First-principles data

cleavage reaction N₂H₄(a) → 2 NH₂(a) on the (CH₃)₃CN-covered Mo(110) facet (2.9 (CH₃)₃CN per square nanometre), simulation cell of 1.75 nm² in the surface plane by RPBE//rev-vdW-DF2 (remark: the clean surface's cell may differ in width) => transition-state energy relative to that on the clean surface, both referenced to the gas phase 1.07 eV
reaction Ir(EtCp)(cod)* → Ir(cyclo[CCH2CH2CHCHCH2CH2CH])(EtCp)* + H* on Ir(211) precovered with 7.7 CO per nm², 1.82 nm² cell, cod: 1,5-cyclooctadiene by optB88-vdW//rev-vdW-DF2 (remark: the same calculation in rev-vdW-DF2 missed its lab check on clean surfaces' barriers; the barrier may be too high, as the path starts above the reactants' lowest state; the clean surface was searched harder than the layer; it binds differently on the clean surface) => transition-state energy relative to that on the clean surface, both referenced to the gas phase 3.59 eV
reaction Rh(EtCp)(chd)* → Rh(cyclo[CH2CHCHCHCHCH])(EtCp)* + H* on Rh(111) precovered with 10.2 H per nm², 1.57 nm² cell, chd: 1,3-cyclohexadiene by RPBE//rev-vdW-DF2 => transition-state energy relative to that on the clean surface, both referenced to the gas phase 0.19 eV
reaction Ru(EtCp)(dmpd)* → Ru(dmpd)* + (EtCp)* on Ru(10-15) precovered with 1.2 dmpd per nm², 1.69 nm² cell, dmpd: 2,4-dimethylpentadienyl by optB88-vdW//rev-vdW-DF2 (remark: the same calculation in rev-vdW-DF2 missed its lab check on clean surfaces' barriers; the barrier may be far too high, as the path may not begin at the reactant's lowest pose; the clean surface's value is doubtful; it binds differently on the clean surface) => transition-state energy relative to that on the clean surface, both referenced to the gas phase 2.53 eV